Simulation summary

La2Pd6P, (0001) film, about 11 Å thick (on the ordered crystal's own axes) | DFT (PBEsol) | near-Fermi-level density of states (DOS, window half-width ≈ 0.2 eV) 0.417 states/eV per atom